Relaxed structures from a DFT study of the aqueous cleavage of the Si-O bond of Si(OH)F2-OSiH3 (a cluster model of SiO2) by HF; 4 further explicit waters

They can include metastable forms and fragments. Learned potentials proposed many of the starting structures.

The reactants' complex (3 F, 13 H, 6 O and 2 Si atoms, singlet), relaxed in B3LYP-D4 in a continuum of water:
24
pbc="F F F"
O -1.607 0.535 1.246
Si -0.475 1.645 1.01
F -0.748 2.345 -0.407
F -0.653 2.846 2.052
O 1.016 1.114 1.07
Si 2.526 0.449 1.089
F 0.775 -2.185 -0.083
O 0.992 1.231 -2.596
O -0.795 -1.777 2.031
O -2.716 -0.357 -1.194
O -0.224 -1.086 -1.922
H -1.335 -0.386 1.594
H 2.908 0.085 -0.291
H 3.459 1.471 1.617
H 2.522 -0.735 1.973
H 0.327 -1.666 -0.919
H 1.923 1.245 -2.325
H 0.57 1.925 -2.064
H -1.496 -2.447 2.049
H -0.207 -2.027 1.278
H -3.328 -1.101 -1.085
H -2.519 -0.047 -0.285
H -1.16 -0.836 -1.687
H 0.244 -0.239 -2.152

The products' complex (3 F, 13 H, 6 O and 2 Si atoms, singlet), relaxed in B3LYP-D4 in a continuum of water:
24
pbc="F F F"
O -1.025 0.212 -1.798
Si 0.581 0.561 -2.147
F 0.917 1.682 -3.293
F 0.537 1.801 -0.979
O -1.538 -0.907 0.592
Si -1.63 -2.572 0.595
F 0.629 -0.657 -3.339
O 1.844 -0.138 -1.303
O 2.202 0.153 1.366
O -0.154 0.561 2.217
O -0.701 2.847 1.19
H -1.393 -0.447 -0.281
H -1.681 -2.97 2.019
H -0.438 -3.158 -0.065
H -2.852 -3.022 -0.113
H -1.415 -0.437 -2.404
H -0.73 -0.045 1.642
H 0.824 0.378 1.914
H 2.112 0.023 0.386
H -0.211 3.604 1.548
H -0.375 1.514 1.908
H 2.595 -0.667 1.706
H 2.183 -0.961 -1.686
H -0.282 2.644 0.326

An intermediate (3 F, 13 H, 6 O and 2 Si atoms, singlet), relaxed in B3LYP-D4 in a continuum of water:
24
pbc="F F F"
O -0.818 -0.813 -1.784
Si -0.254 0.758 -1.657
F 0.566 1.464 -2.886
F -1.71 1.373 -2.316
O -0.47 1.635 -0.252
Si -1.65 2.721 0.188
F 1.22 0.15 -1.061
O 2.821 -1.869 -0.229
O 1.049 0.79 1.927
O 1.146 -1.759 1.728
O -0.968 -2.398 0.451
H 1.094 -0.739 1.868
H -1.686 3.875 -0.738
H -1.276 3.189 1.544
H -2.98 2.072 0.248
H -1.7 -0.875 -2.182
H 2.328 -1.199 -0.748
H 2.783 -2.684 -0.752
H 0.55 1.104 1.136
H 0.557 1.12 2.695
H 0.261 -2.029 1.268
H 1.864 -1.895 1.013
H -1.791 -2.155 0.904
H -0.937 -1.837 -0.364

The products' complex (3 F, 13 H, 6 O and 2 Si atoms, singlet), relaxed in B3LYP-D4 in a continuum of water:
24
pbc="F F F"
O 0.329 0.855 -1.794
Si 0.058 -0.612 -2.322
F 1.335 -1.559 -2.326
F -0.444 -0.541 -3.829
O 1.038 -1.3 0.902
Si 1.691 -2.815 0.82
F -1.077 -1.398 -1.535
O -1.891 2.506 -1.055
O -0.99 2.056 1.481
O 1.445 1.331 0.41
O -1.331 -0.644 1.88
H 0.822 1.076 -0.896
H 3.028 -2.669 0.202
H 1.832 -3.41 2.175
H 0.851 -3.721 -0.003
H -1.301 0.338 1.768
H -1.146 2.032 -1.475
H -1.836 3.413 -1.394
H -1.4 2.332 0.622
H -1.238 2.729 2.133
H 1.506 0.392 0.71
H 0.684 1.695 0.922
H -2.082 -0.939 1.344
H 0.116 -1.147 1.263

An intermediate (3 F, 13 H, 6 O and 2 Si atoms, singlet), relaxed in B3LYP-D4 in a continuum of water:
24
pbc="F F F"
O 1.074 -0.69 -0.679
Si 1.325 0.201 0.942
F 2.009 -1.24 1.487
F 1.486 0.909 2.461
O 0.41 1.473 0.288
Si -0.233 2.862 0.846
F 2.804 0.776 0.404
O -0.334 -0.568 1.546
O -0.879 0.22 -2.291
O 0.755 -3.302 -0.619
O -2.373 -0.349 -0.037
H 0.381 -0.322 -1.292
H -1.155 2.631 1.989
H -1.006 3.483 -0.26
H 0.813 3.826 1.281
H -1.037 -0.265 -3.117
H -0.272 -1.495 1.826
H -1.147 -0.479 0.94
H 0.976 -1.69 -0.659
H -0.806 1.154 -2.547
H 0.556 -3.673 -1.493
H 1.558 -3.765 -0.331
H -1.967 -0.094 -0.897
H -2.94 0.396 0.214

An intermediate (3 F, 13 H, 6 O and 2 Si atoms, singlet), relaxed in B3LYP-D4 in a continuum of water:
24
pbc="F F F"
O 0.473 0.582 -1.495
Si -0.043 -0.933 -1.824
F 0.988 -2.1 -2.306
F -0.45 -0.571 -3.394
O 0.392 -1.513 -0.075
Si 1.635 -2.552 0.418
F -1.569 -1.358 -1.463
O -1.577 2.459 -1.172
O -1.103 2.003 1.462
O 1.526 1.473 0.799
O -1.119 -0.666 1.706
H 0.907 0.79 -0.622
H 2.915 -2.044 -0.116
H 1.616 -2.496 1.895
H 1.361 -3.922 -0.058
H -1.197 0.326 1.648
H -0.833 1.873 -1.437
H -1.339 3.338 -1.506
H -1.374 2.284 0.549
H -1.535 2.607 2.084
H 1.933 0.847 1.418
H 0.673 1.73 1.218
H -2.017 -1.013 1.586
H -0.264 -1.146 0.684
